- Mo (molybdenum) in #229, ordered alloy formed by replacing 1 out of every 16 Mo atoms with P, charge-neutral Mo<sub>15</sub>P cell with Pm-3m symmetry, uniaxial tensile loading along [100], all other stress components relaxed to zero: DFT-PBEsol true tensile stress (at 1% tensile strain) 3.13 GPa, true tensile stress (at 2.5% tensile strain) 7.39 GPa, true tensile stress (at 5% tensile strain) 13.5 GPa, true tensile stress (at 7.5% tensile strain) 18.6 GPa, true tensile stress (at 10% tensile strain) 22.4 GPa, true tensile stress (at 11.2% tensile strain) 23.5 GPa
- Ru in P63/mmc, ordered alloy with V on 1 of 16 Ru sites, neutral Ru15V cell of symmetry P-6m2, in tension along [0001], other stresses relaxed: DFT-r2SCAN true tensile stress (at 1% tensile strain) 5.60 GPa, true tensile stress (at 2.5% tensile strain) 13.4 GPa, true tensile stress (at 5% tensile strain) 25.0 GPa, true tensile stress (at 7.5% tensile strain) 34.5 GPa, true tensile stress (at 8.8% tensile strain) 38.4 GPa, true tensile stress (at 10% tensile strain) 41.3 GPa
- CoAl in Pm-3m, in tension along [110], other stresses relaxed: DFT-r2SCAN (remark: run without spin, though a magnetic state lies lower at the highest stress; past the first instability in r2SCAN) true tensile stress (at 12.5% tensile strain) 32.0 GPa, true tensile stress (at 15% tensile strain) 35.2 GPa, true tensile stress (at 17.5% tensile strain) 37.6 GPa, true tensile stress (at 20% tensile strain) 39.2 GPa, true tensile stress (at 22.5% tensile strain) 40.0 GPa, true tensile stress (at 25% tensile strain) 40.3 GPa